| Formula | Space group | measured | Method | Result |
|---|---|---|---|---|
| LiNbO2 | P63/mmc | a = 2.906, c = 10.447 Å (hexagonal, X-ray powder diffraction) | DFT (r2SCAN) | lattice constant a 2.902 Å; lattice constant c 10.42 Å; density 5.759 g/cm³; mean distance to the nearest neighbour 2.116 Å; mean distance from O to its 6 nearest neighbours 2.123 Å |
| In1 S3 Si1 | P-31m | - | HSE06+D3 | lattice constant a 6.190 Å; lattice constant c 6.710 Å; density 3.566 g/cm³; mean distance to the nearest neighbour 2.235 Å; mean spacing of the layers 6.710 Å |